- LaPt6B2 (P6/mmm): r²SCAN, harmonic lowest Γ-point optical phonon frequency (r2SCAN, negative if imaginary) 81 cm-1, highest q = 0 phonon frequency from the analytic part of the r2SCAN dynamical matrix 610 cm-1, lowest cell-doubling phonon frequency (r2SCAN, negative if imaginary) 38 cm-1, r2SCAN imaginary soft-mode frequency (most negative value, 0 if none) 0 cm-1, maximum phonon frequency (r2SCAN) 615 cm-1, mode-averaged phonon frequency ω_avg from the r2SCAN meta-GGA 213 cm-1